{"formula": "PbSiCTe", "sg": "No. 160", "case": "two-dimensional (2D) nanosheet, 2-layer", "xc": "HSE06@PBE", "calculated smallest valence-to-conduction band gap at the same k-point [eV]": 0.979}